Calculated properties

an isolated pair of neutral Ga and Cd atoms, lowest electronic state found, positive if the Cd end is positive | scalar-relativistic r2SCAN | dipole moment at a separation of 0.7 Å: -2.02 D | dipole moment at a separation of 0.8 Å: -1.41 D | dipole moment at a separation of 0.9 Å: -0.62 D | dipole moment at a separation of 1 Å: -0.80 D | dipole moment at a separation of 1.1 Å: -0.32 D | dipole moment at a separation of 1.2 Å: -0.08 D
surface reaction SiF2_ads → SiF_ads + F_ads on Ti5Si3(0001), Si/Ti termination | RPBE//rev-vdW-DF2 (remark: the program warned about an electronic state; its magnetic state may differ from rev-vdW-DF2's; the barrier may be too low, as DFT didn't follow the whole path) | activation barrier relative to the adsorbed reactant: 0.40 eV
Pca2_1 ZrO2 (011) slab in vacuum (6 cation layers), polar c axis, 38 Å² surface cell with 3 H2O adsorbed per face and 1 H⁺ moved from the P+ face to the P− face | r2SCAN+rVV10 (remark: not checked against measurements) | mean bond distance of H2O with 1 neighboring cation at the surface with positive polarization charge: 2.20 angstrom | average Bader charge of H2O coordinated to 1 cation on the positively polarized surface: 0.00 e
the reaction CH2CCHCC* → CHCCHCC* + H* on Sc/Si-terminated ScSi(010) (axes c < a < b) | RPBE//rev-vdW-DF2 | activation barrier relative to the adsorbed reactant: 1.02 eV
monoclinic hafnia, copper at an interstitial site (Cu_i), charge +2, spin 1/2, about Ci symmetry, nucleus: Hf with 7 O at 2.04 to 2.23 Å and 1 Cu at 2.55 Å, 2.55 Å from the atom with the most spin, mean of 2 alike | PBEsol on HSE06 geometries | spin-up minus spin-down electron count in the atom's Voronoi cell: -0.005 electrons
oxygen vacancy near the interface of (0001)-oriented GaN with Al2O3, 1.1 Å into the amorphous Al2O3 from interface 1, the Ga face, (0001), of GaN against Al2O3, total charge 0, reaction: the O vacancy + H2 → 2 H on its cations | HISS (remark: one path at one site in one model; not checked against measurements) | activation energy of the forward reaction: 0.43 eV | Ea,rev: 2.21 eV | EFS − EIS: -1.78 eV
gas-phase dissociative electron attachment e⁻ + Si(OEt) → Si + OEt⁻ | PBE0-D3(BJ)//ωB97X-D3(BJ) (remark: not checked against measurements) | thermochemical threshold at 0 K: 2.91 eV
interfacial Ge dangling bond (Si₂Ge back-bonds) at SiO2 on unstrained Si0.75Ge0.25(001), 0.9 Å into the Si0.75Ge0.25 from interface 1, Fermi level at the VBM of Si0.75Ge0.25, against H2 molecules | hybrid DFT (HSE06) (remark: one site in one model; not checked against measurements) | formation energy of the charge state +1 defect from the hydrogen-passivated site: 1.27 eV | formation energy of the charge state 0 defect from the hydrogen-passivated site: 1.00 eV | formation energy of the charge state -1 defect from the hydrogen-passivated site: 1.48 eV
gold (Au) (Fm-3m, cubic), 1/2⟨110⟩ 60-degree dislocation, Burgers vector b = 1/2⟨110⟩, line direction ξ = ⟨110⟩, glide on (111), dipole supercell, d_core–core = 22 Å | r2SCAN on PBEsol geometries (remark: not checked against measurements) | line energy of the dislocation, sum of core energy and elastic strain energy: 0.257 eV/Å
HN(CH3)2/TiSi(210) (Si termination, lattice parameters b < c < a) | RPBE//rev-vdW-DF2 (remark: the same calculation in rev-vdW-DF2 missed its lab check) | surface binding energy of the adsorbate, Eb (negative if bound): -0.64 eV | formation energy referenced to gas-phase CH4, NH3 and H2: 1.55 eV
a-InGaZnO (In:Ga:Zn = 4:1:1), In atom (with a share of the trapped electrons; neighbours O at 2.14, 2.23 and 2.27 Å; nearest metal In at 2.88 Å; 3.55 Å from the defect) at interstitial H (charge -1; as a hydroxyl; nearest metals Zn at 2.2 Å, In at 2.4 Å, In at 2.6 Å, Ga at 2.7 Å and Zn at 3.2 Å) | DFT (r2SCAN) (remark: a learned potential made the glass; the structure isn't a minimum in HSE06; metals trap two of the electrons, and in HSE06 such forms are almost never as stable as charge +1; includes a lasting rearrangement of the glass) | number of s electrons gained within the atom's sphere on introducing the defect: 0.21
β-Si3N4(10-10) with 4.5 NH2 and 4.5 NH per nm², surface N atom (bonded to 2 H and Si; accepting an H bond from N, donating an H bond to N; level with the surface's top heavy atom; one of 6 alike) | r2SCAN+rVV10 | d_min(N–H): 1.01 angstrom | largest bond length d(N–H): 1.02 angstrom | length of the N–Si bond: 1.73 angstrom | accepted H-bond length (H···acceptor, N donor): 2.14 angstrom | H-to-acceptor separation in the H bond donated to nitrogen: 2.14 angstrom